First-principles data

The (110) surface of HfTi3 (#47) (d_slab = 4.9 Å) was studied in PBE, where its calculated energy gap equals 0.0 eV.
The (001) surface of rock-salt CsCl (Fm-3m) (13.8 Å film) was studied in HSE06@PBE, where its calculated energy gap equals 5.9 eV. As measured, bulk CsCl (Pm-3m) has a band gap of 8.3 eV.
The (010) surface of Ir5Ru (#12) (d_slab = 12.1 Å) was studied in r2SCAN, where its calculated energy gap equals 0.0 eV.
Within PBEsol, a (001) thin film of NTh (thickness ~13 Å, Hf replacing the outermost Th atoms) is found to have a calculated energy gap of 0.0 eV.
Within PBE+D3(BJ), S2SeSn2Te (#8) is found to have a calculated energy gap of 0.0 eV.
GeN8Si2Zr3 (#6) was studied in HSE06@PBE, where its calculated energy gap equals 2.8 eV.
Within PBE, the (111) surface of Ag3Ni (#221) (d_slab = 9.2 Å) is found to have a calculated energy gap of 0.0 eV.
The (11-20) surface of InNaSe2 (#166) (d_slab = 6.0 Å) was studied in HSE06@PBE, where its calculated energy gap equals 1.8 eV.